Simulation summary

PBEsol predicts that Pd substituting for Ir in Y4RuIr in C2/c (1 in 4) has a substitution energy of 0.21 eV. WC predicts that a substitutional silicon impurity at the carbon site (SiC) (next to 1 Nb and 5 Ti) in Ti₃Nb₂C₄ in C2/m (1 in 12) (remark: doubtful: it includes the strain energy of another functional's geometry) has a substitution energy of 3.13 eV. MS0 gives a substitutional molybdenum impurity at the vanadium site (Mo(V)) in BaHfV₂O₈ in P3̄m1 (1 in 6) (remark: doubtful: it includes the strain energy of another functional's geometry) a substitution energy of 2.66 eV. HSE06 gives a substitutional zirconium impurity at the hafnium site (ZrHf) (8-fold site) in Hf₅Sn₃ in P6₃/mcm (1 in 20) a substitution energy of -0.33 eV.